Crystal & Space group & System & Theory & Remark & Result & experiment \\
\hline
Bi1 Hf1 O6 Sc1 Sr1 & Pc & temperature: 300 & Boltzmann equation in the hybrid HSE06 & - & orientationally averaged κ$_{ph}$ at T = 300 K from the BTE with HSE06 force constants 1.81 W/mK; smallest principal value of the HSE06 BTE lattice thermal conductivity tensor at 300 K 1.62 W/mK; max/min LTC anisotropy at 300 K (DFT-HSE06 + BTE) 1.27; mean fractional phonon linewidth ⟨Γ/ω⟩ at T = 300 K from HSE06 4.6 %; ratio of coherences' conductivity κ$_C$ to total lattice thermal conductivity at 300 K (Boltzmann equation, HSE06) 30.42 % & - \\
Be2 Ni1 O3 & P-4m2 & temperature: 300 & Boltzmann equation in the hybrid HSE06 & - & orientationally averaged κ$_{ph}$ at T = 300 K from the BTE with HSE06 force constants 114.93 W/mK; smallest principal value of the HSE06 BTE lattice thermal conductivity tensor at 300 K 41.66 W/mK; max/min LTC anisotropy at 300 K (DFT-HSE06 + BTE) 3.64; avg. phonon linewidth/frequency (300 K, BTE, HSE06) 0.22 %; ratio of coherences' conductivity κ$_C$ to total lattice thermal conductivity at 300 K (Boltzmann equation, HSE06) 0.17 % & - \\
Ge1 Hg1 K2 Te4 & I-42m & temperature: 300 & Boltzmann equation in the hybrid HSE06 & - & orientationally averaged κ$_{ph}$ at T = 300 K from the BTE with HSE06 force constants 0.58 W/mK; smallest principal value of the HSE06 BTE lattice thermal conductivity tensor at 300 K 0.35 W/mK; max/min LTC anisotropy at 300 K (DFT-HSE06 + BTE) 3.00; avg. phonon linewidth/frequency (300 K, BTE, HSE06) 6.75 %; ratio of coherences' conductivity κ$_C$ to total lattice thermal conductivity at 300 K (Boltzmann equation, HSE06) 17.43 % & - \\
ilmenite-type CaSnO$_3$ & - & temperature: 300 & Boltzmann equation in the hybrid HSE06 & - & orientationally averaged κ$_{ph}$ at T = 300 K from the BTE with HSE06 force constants 11.43 W/mK; smallest principal value of the HSE06 BTE lattice thermal conductivity tensor at 300 K 8.73 W/mK; max/min LTC anisotropy at 300 K (DFT-HSE06 + BTE) 1.46; avg. phonon linewidth/frequency (300 K, BTE, HSE06) 1.51 %; ratio of coherences' conductivity κ$_C$ to total lattice thermal conductivity at 300 K (Boltzmann equation, HSE06) 2.54 % & CaSnO3 (Pnma): thermal conductivity 0.0327 W/(cm K) (ceramic, 318.7 K, sample density 5.08 g/cm3, water absorption 0.57%, longitudinal heat flow) \\
Mg2 Se4 Sn1 & Cmmm & temperature: 300 & Boltzmann equation in the hybrid HSE06 & - & orientationally averaged κ$_{ph}$ at T = 300 K from the BTE with HSE06 force constants 2.63 W/mK; smallest principal value of the HSE06 BTE lattice thermal conductivity tensor at 300 K 1.77 W/mK; max/min LTC anisotropy at 300 K (DFT-HSE06 + BTE) 2.37; avg. phonon linewidth/frequency (300 K, BTE, HSE06) 3.38 %; ratio of coherences' conductivity κ$_C$ to total lattice thermal conductivity at 300 K (Boltzmann equation, HSE06) 7.52 % & - \\
Hf2 N4 Zr1 & Cmcm & temperature: 300 & Boltzmann equation in the hybrid HSE06 & - & orientationally averaged κ$_{ph}$ at T = 300 K from the BTE with HSE06 force constants 12.23 W/mK; smallest principal value of the HSE06 BTE lattice thermal conductivity tensor at 300 K 7.79 W/mK; max/min LTC anisotropy at 300 K (DFT-HSE06 + BTE) 2.46; avg. phonon linewidth/frequency (300 K, BTE, HSE06) 1.72 %; ratio of coherences' conductivity κ$_C$ to total lattice thermal conductivity at 300 K (Boltzmann equation, HSE06) 4.00 % & - \\
Ba2 Bi2 Ca1 & Pnma & temperature: 300 & Boltzmann equation in the hybrid HSE06 & - & orientationally averaged κ$_{ph}$ at T = 300 K from the BTE with HSE06 force constants 0.36 W/mK; smallest principal value of the HSE06 BTE lattice thermal conductivity tensor at 300 K 0.29 W/mK; max/min LTC anisotropy at 300 K (DFT-HSE06 + BTE) 1.60; avg. phonon linewidth/frequency (300 K, BTE, HSE06) 4.40 %; ratio of coherences' conductivity κ$_C$ to total lattice thermal conductivity at 300 K (Boltzmann equation, HSE06) 32.00 % & - \\
chalcopyrite BeGeN$_2$ & - & temperature: 300 & Boltzmann equation in the hybrid HSE06 & - & orientationally averaged κ$_{ph}$ at T = 300 K from the BTE with HSE06 force constants 82.11 W/mK; smallest principal value of the HSE06 BTE lattice thermal conductivity tensor at 300 K 77.31 W/mK; max/min LTC anisotropy at 300 K (DFT-HSE06 + BTE) 1.19; avg. phonon linewidth/frequency (300 K, BTE, HSE06) 0.22 %; ratio of coherences' conductivity κ$_C$ to total lattice thermal conductivity at 300 K (Boltzmann equation, HSE06) 0.36 % & - \\
O3 W1 & P-3 & temperature: 300 & Boltzmann equation in the hybrid HSE06 & - & orientationally averaged κ$_{ph}$ at T = 300 K from the BTE with HSE06 force constants 4.77 W/mK; smallest principal value of the HSE06 BTE lattice thermal conductivity tensor at 300 K 3.33 W/mK; max/min LTC anisotropy at 300 K (DFT-HSE06 + BTE) 2.30; avg. phonon linewidth/frequency (300 K, BTE, HSE06) 1.94 %; ratio of coherences' conductivity κ$_C$ to total lattice thermal conductivity at 300 K (Boltzmann equation, HSE06) 11.17 % & - \\
Al2 Rh2 Ru2 Ti1 Zr1 & R3m & temperature: 300 & Boltzmann equation in the hybrid HSE06 & - & orientationally averaged κ$_{ph}$ at T = 300 K from the BTE with HSE06 force constants 23.98 W/mK; smallest principal value of the HSE06 BTE lattice thermal conductivity tensor at 300 K 23.77 W/mK; max/min LTC anisotropy at 300 K (DFT-HSE06 + BTE) 1.01; avg. phonon linewidth/frequency (300 K, BTE, HSE06) 0.30 %; ratio of coherences' conductivity κ$_C$ to total lattice thermal conductivity at 300 K (Boltzmann equation, HSE06) 1.00 % & - \\
β-NaGaO$_2$ & - & temperature: 300 & Boltzmann equation in the hybrid HSE06 & - & orientationally averaged κ$_{ph}$ at T = 300 K from the BTE with HSE06 force constants 9.86 W/mK; smallest principal value of the HSE06 BTE lattice thermal conductivity tensor at 300 K 8.65 W/mK; max/min LTC anisotropy at 300 K (DFT-HSE06 + BTE) 1.24; avg. phonon linewidth/frequency (300 K, BTE, HSE06) 1.79 %; ratio of coherences' conductivity κ$_C$ to total lattice thermal conductivity at 300 K (Boltzmann equation, HSE06) 4.04 % & - \\
Ac1 As1 O1 Zn1 & P4/nmm & temperature: 300 & Boltzmann equation in the hybrid HSE06 & - & orientationally averaged κ$_{ph}$ at T = 300 K from the BTE with HSE06 force constants 6.12 W/mK; smallest eigenvalue of the HSE06 κ$_l$ tensor at 300 K 2.44 W/mK; lattice thermal conductivity anisotropy κ$_{max}$/κ$_{min}$ at 300 K (HSE06) 3.3; mean fractional phonon linewidth ⟨Γ/ω⟩ at T = 300 K from HSE06 1.6 %; ratio of coherences' conductivity κ$_C$ to total lattice thermal conductivity at 300 K (Boltzmann equation, HSE06) 1.49 % & - \\
FeCrO3 & R3c & temperature: 300 & Boltzmann equation in the hybrid HSE06 & without scattering by spins & orientationally averaged κ$_{ph}$ at T = 300 K from the BTE with HSE06 force constants 20.50 W/mK; smallest principal value of the HSE06 BTE lattice thermal conductivity tensor at 300 K 19.85 W/mK; max/min LTC anisotropy at 300 K (DFT-HSE06 + BTE) 1.10 & - \\
O2 Ti1 & C2/m & temperature: 300 & Boltzmann equation in the hybrid HSE06 & - & orientationally averaged κ$_{ph}$ at T = 300 K from the BTE with HSE06 force constants 6.91 W/mK; smallest principal value of the HSE06 BTE lattice thermal conductivity tensor at 300 K 3.52 W/mK; max/min LTC anisotropy at 300 K (DFT-HSE06 + BTE) 2.79; avg. phonon linewidth/frequency (300 K, BTE, HSE06) 2.84 %; ratio of coherences' conductivity κ$_C$ to total lattice thermal conductivity at 300 K (Boltzmann equation, HSE06) 9.74 % & O2 Ti1 (tetragonal): thermal conductivity 8 W/(m K) \\
anatase-type ZrO$_2$ & - & temperature: 300, grain: 20 & Boltzmann equation in the hybrid HSE06 & - & orientationally averaged κ$_{ph}$ at T = 300 K from the BTE with HSE06 force constants 15.85 W/mK; smallest principal value of the HSE06 BTE lattice thermal conductivity tensor at 300 K 9.50 W/mK; max/min LTC anisotropy at 300 K (DFT-HSE06 + BTE) 2.00; avg. phonon linewidth/frequency (300 K, BTE, HSE06) 1.80 %; ratio of coherences' conductivity κ$_C$ to total lattice thermal conductivity at 300 K (Boltzmann equation, HSE06) 3.00 %; directionally averaged HSE06 κ$_L$ at 300 K with 20 nm grains 7.3 W/mK & ZrO2 (phase not stated): thermal conductivity 2 W/(m K) (ceramic, stabilised) \\
Al2 O5 Ti1 & Cc & temperature: 300 & Boltzmann equation in the hybrid HSE06 & - & orientationally averaged κ$_{ph}$ at T = 300 K from the BTE with HSE06 force constants 11.10 W/mK; smallest eigenvalue of the HSE06 κ$_l$ tensor at 300 K 10.5 W/mK; max/min LTC anisotropy at 300 K (DFT-HSE06 + BTE) 1.10; avg. phonon linewidth/frequency (300 K, BTE, HSE06) 1.23 %; ratio of coherences' conductivity κ$_C$ to total lattice thermal conductivity at 300 K (Boltzmann equation, HSE06) 5.78 % & Al2 O5 Ti1 (Cmcm): thermal conductivity 2 W/(m K) \\